Simulation summary

Formula	Symmetry	measured	Functional	Result
C₇H₆BrN₃O	P1̄, triclinic	-	r2SCAN+rVV10	m*_DOS (electrons) 4.6 m_0; electron effective density of states (Nc) at 300 K 2.5e+20 per cm³; energy separation to the next conduction band 0.11 eV; effective mass of holes 2.3 m_0; hole density-of-states effective mass 2.5 m_0; valence-band effective DOS at 300 K 9.7e+19 per cm³
(H₃O)AsF₆	P1̄, triclinic	-	r2SCAN+rVV10	m*_DOS (electrons) 0.78 m_0; electron effective density of states (Nc) at 300 K 1.7e+19 per cm³; energy separation to the next conduction band 1.03 eV; effective mass of holes 13 m_0; hole density-of-states effective mass 10 m_0; valence-band effective DOS at 300 K 8.5e+20 per cm³
AgSc2PuO8	C2/m	-	DFT-r2SCAN	m*_DOS (electrons) 1.3 m_0; electron effective density of states (Nc) at 300 K 3.6e+19 per cm³; CB1–CB2 separation within the CBM spin channel 0.49 eV; effective mass of holes 3.0 m_0; hole density-of-states effective mass 6.3 m_0; valence-band effective DOS at 300 K 3.9e+20 per cm³
C24H14F12N4O8Rh2	P-1	-	r2SCAN+rVV10	m*_DOS (electrons) 5.6 m_0; electron effective density of states (Nc) at 300 K 3.4e+20 per cm³; energy separation to the next conduction band 1.68 eV; effective mass of holes 6.1 m_0; hole density-of-states effective mass 17 m_0; valence-band effective DOS at 300 K 1.8e+21 per cm³
AsCl₁₁	P1̄, triclinic	-	r2SCAN+rVV10	m*_DOS (electrons) 2.8 m_0; electron effective density of states (Nc) at 300 K 1.2e+20 per cm³; energy separation to the next conduction band 0.66 eV; effective mass of holes 10 m_0; hole density-of-states effective mass 12 m_0; valence-band effective DOS at 300 K 1e+21 per cm³
Sr₃Ti₂O₅F₄	I4/mmm, tetragonal	-	DFT-r2SCAN	m*_DOS (electrons) 1.4 m_0; electron effective density of states (Nc) at 300 K 4.1e+19 per cm³; energy separation to the next conduction band 0.04 eV; effective mass of holes 1.5 m_0; hole density-of-states effective mass 2.6 m_0; valence-band effective DOS at 300 K 1.1e+20 per cm³
LaZnPO	P4/nmm, tetragonal	-	DFT-r2SCAN	m*_DOS (electrons) 0.35 m_0; electron effective density of states (Nc) at 300 K 5.1e+18 per cm³; energy separation to the next conduction band 0.74 eV; effective mass of holes 0.53 m_0; hole density-of-states effective mass 1.7 m_0; valence-band effective DOS at 300 K 5.6e+19 per cm³
SrGe₂O₅	P1̄, triclinic	-	DFT-r2SCAN	m*_DOS (electrons) 0.35 m_0; electron effective density of states (Nc) at 300 K 5.2e+18 per cm³; energy separation to the next conduction band 2.42 eV; effective mass of holes 3.5 m_0; hole density-of-states effective mass 6.6 m_0; valence-band effective DOS at 300 K 4.3e+20 per cm³
Na₂HgTe₂	Ibam, orthorhombic	-	r2SCAN+rVV10	m*_DOS (electrons) 0.33 m_0; electron effective density of states (Nc) at 300 K 4.7e+18 per cm³; energy separation to the next conduction band 1.42 eV; effective mass of holes 0.66 m_0; hole density-of-states effective mass 0.71 m_0; valence-band effective DOS at 300 K 1.5e+19 per cm³
UH₂I₂Cl₂	C2/m, monoclinic	-	r2SCAN+rVV10	m*_DOS (electrons) 11 m_0; electron effective density of states (Nc) at 300 K 8.8e+20 per cm³; CB1–CB2 separation within the CBM spin channel 0.02 eV; exchange splitting between the conduction band minima of the two spin channels 0.73 eV; effective mass of holes 3.6 m_0; hole density-of-states effective mass 4.4 m_0
LaInTe₂	R3̄m, rhombohedral	-	r2SCAN+rVV10	m*_DOS (electrons) 1.9 m_0; electron effective density of states (Nc) at 300 K 6.4e+19 per cm³; energy separation to the next conduction band 0.61 eV; effective mass of holes 0.23 m_0; hole density-of-states effective mass 0.22 m_0; valence-band effective DOS at 300 K 2.6e+18 per cm³
Na3In3GeO8	R-3m	-	DFT-r2SCAN	m*_DOS (electrons) 0.33 m_0; electron effective density of states (Nc) at 300 K 4.8e+18 per cm³; energy separation to the next conduction band 3.44 eV; effective mass of holes 3.2 m_0; hole density-of-states effective mass 7.6 m_0; valence-band effective DOS at 300 K 5.2e+20 per cm³
C₃₂H₂₆O₂	P1̄, triclinic	-	r2SCAN+rVV10	m*_DOS (electrons) 6.5 m_0; electron effective density of states (Nc) at 300 K 4.2e+20 per cm³; energy separation to the next conduction band 0.88 eV; effective mass of holes 5.8 m_0; hole density-of-states effective mass 4.9 m_0; valence-band effective DOS at 300 K 2.7e+20 per cm³
TlBi₂O₄Br	P4/mmm, tetragonal	-	DFT-r2SCAN	m*_DOS (electrons) 0.32 m_0; electron effective density of states (Nc) at 300 K 4.5e+18 per cm³; energy separation to the next conduction band 0.53 eV; effective mass of holes 1.1 m_0; hole density-of-states effective mass 1.9 m_0; valence-band effective DOS at 300 K 6.6e+19 per cm³
BaZnBe₂(BO₃)₂F₂	P3̄, trigonal	-	DFT-r2SCAN	m*_DOS (electrons) 0.60 m_0; electron effective density of states (Nc) at 300 K 1.2e+19 per cm³; energy separation to the next conduction band 1.11 eV; effective mass of holes 2.9 m_0; hole density-of-states effective mass 9.3 m_0; valence-band effective DOS at 300 K 7.1e+20 per cm³
LiLa₄CuO₈	Cmmm, orthorhombic	-	DFT-r2SCAN	m*_DOS (electrons) 5.5 m_0; electron effective density of states (Nc) at 300 K 3.2e+20 per cm³; energy separation to the next conduction band 2.98 eV; effective mass of holes 2.2 m_0; hole density-of-states effective mass 4.8 m_0; valence-band effective DOS at 300 K 2.6e+20 per cm³
C₁₀H₁₁NO₄S	P1̄, triclinic	-	r2SCAN+rVV10	m*_DOS (electrons) 12 m_0; electron effective density of states (Nc) at 300 K 1e+21 per cm³; energy separation to the next conduction band 0.00 eV; effective mass of holes 7.6 m_0; hole density-of-states effective mass 8.2 m_0; valence-band effective DOS at 300 K 5.9e+20 per cm³
TlSrSBr	R3m, rhombohedral	-	r2SCAN+rVV10	m*_DOS (electrons) 3.7 m_0; electron effective density of states (Nc) at 300 K 1.8e+20 per cm³; energy separation to the next conduction band 0.84 eV; effective mass of holes 0.79 m_0; hole density-of-states effective mass 0.84 m_0; valence-band effective DOS at 300 K 1.9e+19 per cm³
Ca₂RhTaO₆	P2₁/c, monoclinic	-	DFT-r2SCAN	m*_DOS (electrons) 1.2 m_0; electron effective density of states (Nc) at 300 K 3.2e+19 per cm³; energy separation to the next conduction band 0.00 eV; effective mass of holes 4.1 m_0; hole density-of-states effective mass 12 m_0; valence-band effective DOS at 300 K 1e+21 per cm³
Rb₂TeCl₄F₂	C2/m, monoclinic	-	r2SCAN+rVV10	m*_DOS (electrons) 3.3 m_0; electron effective density of states (Nc) at 300 K 1.5e+20 per cm³; energy separation to the next conduction band 0.42 eV; effective mass of holes 2.4 m_0; hole density-of-states effective mass 8.3 m_0; valence-band effective DOS at 300 K 6e+20 per cm³
C₂H₇BF₄N₄O	P2₁/c, monoclinic	-	r2SCAN+rVV10	m*_DOS (electrons) 15 m_0; electron effective density of states (Nc) at 300 K 1.5e+21 per cm³; energy separation to the next conduction band 0.00 eV; effective mass of holes 24 m_0; hole density-of-states effective mass 22 m_0; valence-band effective DOS at 300 K 2.6e+21 per cm³
SrNiC₂	Amm2, orthorhombic	-	DFT-r2SCAN	m*_DOS (electrons) 2.0 m_0; electron effective density of states (Nc) at 300 K 7.3e+19 per cm³; energy separation to the next conduction band 2.86 eV; effective mass of holes 1.5 m_0; hole density-of-states effective mass 2.9 m_0; valence-band effective DOS at 300 K 1.3e+20 per cm³
C₃H₄Cl₂CuN₂S	P2₁/c, monoclinic	-	r2SCAN+rVV10	m*_DOS (electrons) 14 m_0; electron effective density of states (Nc) at 300 K 1.3e+21 per cm³; CB1–CB2 separation within the CBM spin channel 0.00 eV; effective mass of holes 17 m_0; hole density-of-states effective mass 13 m_0; valence-band effective DOS at 300 K 1.2e+21 per cm³
Li₂AlRhO₄	C2/m, monoclinic	-	DFT-r2SCAN	m*_DOS (electrons) 2.9 m_0; electron effective density of states (Nc) at 300 K 1.2e+20 per cm³; energy separation to the next conduction band 0.50 eV; effective mass of holes 5.9 m_0; hole density-of-states effective mass 15 m_0; valence-band effective DOS at 300 K 1.5e+21 per cm³
InTe	R3̄m, rhombohedral	InTe (tetragonal, I4/mcm): hole mass = 0.26 m_e	r2SCAN+rVV10	m*_DOS (electrons) 0.59 m_0; electron effective density of states (Nc) at 300 K 1.1e+19 per cm³; energy separation to the next conduction band 1.25 eV; effective mass of holes 0.25 m_0; hole density-of-states effective mass 0.47 m_0; valence-band effective DOS at 300 K 8.2e+18 per cm³
BaAg₂PbF₈	I4̄, tetragonal	-	DFT-r2SCAN	m*_DOS (electrons) 0.58 m_0; electron effective density of states (Nc) at 300 K 1.1e+19 per cm³; energy separation to the next conduction band 3.59 eV; effective mass of holes 7.6 m_0; hole density-of-states effective mass 8.6 m_0; valence-band effective DOS at 300 K 6.3e+20 per cm³
BaCe₂Si₂S₈	Cc, monoclinic	-	r2SCAN+rVV10	m*_DOS (electrons) 25 m_0; electron effective density of states (Nc) at 300 K 3.2e+21 per cm³; CB1–CB2 separation within the CBM spin channel 0.00 eV; exchange splitting between the conduction band minima of the two spin channels 0.77 eV; hole density-of-states effective mass 20 m_0; valence-band effective DOS at 300 K 2.3e+21 per cm³
Li₂NpPuS₄	P2/m, monoclinic	-	DFT-r2SCAN	m*_DOS (electrons) 8.8 m_0; electron effective density of states (Nc) at 300 K 6.6e+20 per cm³; CB1–CB2 separation within the CBM spin channel 0.02 eV; exchange splitting between the conduction band minima of the two spin channels 0.83 eV; effective mass of holes 0.87 m_0; hole density-of-states effective mass 1.3 m_0
YAc₃P₂N₆	P3̄m1, trigonal	-	DFT-r2SCAN	m*_DOS (electrons) 1.1 m_0; electron effective density of states (Nc) at 300 K 2.9e+19 per cm³; energy separation to the next conduction band 1.11 eV; effective mass of holes 1.6 m_0; hole density-of-states effective mass 1.8 m_0; valence-band effective DOS at 300 K 6.3e+19 per cm³
Li₄Sc₃PuSe₈	R3̄m, rhombohedral	-	DFT-r2SCAN	m*_DOS (electrons) 5.4 m_0; electron effective density of states (Nc) at 300 K 3.2e+20 per cm³; CB1–CB2 separation within the CBM spin channel 0.00 eV; exchange splitting between the conduction band minima of the two spin channels 0.10 eV; effective mass of holes 2.0 m_0; hole density-of-states effective mass 1.4 m_0
C₁₄H₃₆Cd₂Cl₈N₆	P1̄, triclinic	-	r2SCAN+rVV10	m*_DOS (electrons) 2.0 m_0; electron effective density of states (Nc) at 300 K 7.3e+19 per cm³; energy separation to the next conduction band 0.29 eV; effective mass of holes 11 m_0; hole density-of-states effective mass 8.5 m_0; valence-band effective DOS at 300 K 6.3e+20 per cm³
Cs₃La₂YO₆	C2/m, monoclinic	-	DFT-r2SCAN	m*_DOS (electrons) 1.2 m_0; electron effective density of states (Nc) at 300 K 3.2e+19 per cm³; energy separation to the next conduction band 1.02 eV; effective mass of holes 3.3 m_0; hole density-of-states effective mass 6.0 m_0; valence-band effective DOS at 300 K 3.7e+20 per cm³